Simulation summary

We ran VASP (mBJ) on Ga4AsSb3 with −2% applied strain and found that its radiative coefficient B is 0.856 10⁻¹⁰ cm³/s, its log₁₀ Cp (direct Auger) is -28.73 cm⁶/s and its lowest X- or L-valley energy relative to the Γ conduction-band minimum is -0.334 eV.

When GaInAs2 with +2% applied strain is calculated with VASP (HSE06, coarse mesh), the radiative coefficient B is 0.411 10⁻¹⁰ cm³/s, the log₁₀ Cp (direct Auger) is -27.69 cm⁶/s and the lowest X- or L-valley energy relative to the Γ conduction-band minimum is 0.652 eV.

When Ga3InSb4 with +1.4% applied strain is calculated with VASP (mBJ), the radiative coefficient B is 0.275 10⁻¹⁰ cm³/s, the log₁₀ Cp (direct Auger) is -25.96 cm⁶/s and the lowest X- or L-valley energy relative to the Γ conduction-band minimum is 0.379 eV.

When AlIn3Sb4 with +1% applied strain is calculated with golden rule on k·p from HSE with spin-orbit coupling, exact exchange interpolated by composition, the radiative coefficient B is 1.25 10⁻¹⁰ cm³/s.

When In4As3Sb with −2% applied strain is calculated with VASP (mBJ), the radiative coefficient B is 0.160 10⁻¹⁰ cm³/s, the log₁₀ Cp (direct Auger) is -25.91 cm⁶/s and the lowest X- or L-valley energy relative to the Γ conduction-band minimum is 0.783 eV.

We ran golden rule on k·p from HSE with spin-orbit coupling, exact exchange interpolated by composition on GaSb with −1.2% applied strain and found that its radiative coefficient B is 3.06 10⁻¹⁰ cm³/s.

When Ga3InAs3P with +1.2% applied strain is calculated with VASP (HSE06, coarse mesh), the radiative coefficient B is 1.05 10⁻¹⁰ cm³/s, the log₁₀ Cp (direct Auger) is -29.25 cm⁶/s and the lowest X- or L-valley energy relative to the Γ conduction-band minimum is 0.446 eV.